Simulation summary

DD-RSH-CAM run on monoclinic GaAl7N8 (gallium aluminum nitride) [Cm], Li interstitial, chemically ordered alloy (remark: this charge state isn't settled) finished: distance from the Li atom to its nearest neighbour, N (charge +1) = 1.93 Å, distance from the Li atom to its nearest neighbour, N (charge -1) = 2.01 Å